Calculated properties

- tetragonal Mo₃Pd₂(110) [I4/mmm]: DFT (r2SCAN) E_surf 2.12 J/m2
- ScGaTe3 [R3m]: the study of doping limits (r2SCAN+rVV10, against HSE06's band edges) EF − EV at the p-type doping limit -0.49 eV, n-type Fermi-level limit below EC 0.10 eV